Calculated properties

According to ωB97M-V//ωB97X-D3(BJ), gaseous Zr(NCO)3 (name: tris(isocyanato)zirconium) (remark: not checked against measurements) has an adiabatic ionization potential of 7.28 eV.
According to B2GP-PLYP-D3(BJ)//ωB97X-D3(BJ), gaseous AlMeBr (name: bromo(methyl)aluminium) has an adiabatic ionization potential of 6.81 eV.
At the B2GP-PLYP-D3(BJ)//ωB97X-D3(BJ) level, gaseous NiO(OH) (name: hydroxooxonickel) (remark: not checked against measurements; a ground state's spin is unsure) shows an adiabatic ionization potential of 10.24 eV.
At the r2SCAN-D4//ωB97X-D3(BJ) level, gaseous Ga(NMe2)3 (name: tris(dimethylamido)gallium) (remark: not checked against measurements) shows an adiabatic ionization potential of 7.01 eV, an AEA of 0.31 eV and a vertical detachment energy of the anion of 0.98 eV.
At the ωB97M-V//ωB97X-D3(BJ) level, gaseous CF2ClCF2Cl (name: 1,2-dichlorotetrafluoroethane) (remark: not checked against measurements; DFT may falsely share the charge between the ion's pieces) shows an adiabatic ionization energy (the cation is much stretched) of 11.44 eV.
At the PBE0-D3(BJ)//ωB97X-D3(BJ) level, gaseous O3 (name: ozone) (remark: not checked against measurements; DFT may falsely share the charge between the ion's pieces) shows an adiabatic ionization energy (the cation is much stretched) of 12.08 eV.
At the B2GP-PLYP-D3(BJ)//ωB97X-D3(BJ) level, gaseous WF3(NH2) (name: amidotrifluorotungsten) (remark: not checked against measurements) shows an adiabatic ionization potential of 7.73 eV, an EA (vertical) of 1.03 eV, an AEA of 1.35 eV and a vertical detachment energy of the anion of 1.75 eV.
At the PBE0-D3(BJ)//ωB97X-D3(BJ) level, gaseous GeFBr (name: bromofluorogermylene) (remark: not checked against measurements) shows an adiabatic ionization potential of 10.27 eV, an EA (vertical) of 1.05 eV, an AEA of 1.29 eV and a vertical detachment energy of the anion of 1.48 eV.
At the B2GP-PLYP-D3(BJ)//ωB97X-D3(BJ) level, gaseous tBuBr (name: tert-butyl bromide) (remark: not checked against measurements) shows an IP_ad (cation is a complex of weakly interacting fragments) of 9.45 eV and an adiabatic electron affinity (AEA) with the anion as a loose complex of fragments of 0.61 eV.
According to CCSD(T)//ωB97X-D3(BJ), gaseous Ni(CO)3 (name: tricarbonylnickel) (remark: a large triples correction) has an adiabatic ionization potential of 8.19 eV.
At the r2SCAN-D4//ωB97X-D3(BJ) level, gaseous CBr (name: bromomethylidyne radical) shows an adiabatic ionization potential of 8.93 eV.
At the ωB97M-V//ωB97X-D3(BJ) level, gaseous Mn(MeCp)(CO) (name: carbonyl(methylcyclopentadienyl)manganese) shows an adiabatic ionization potential of 6.01 eV.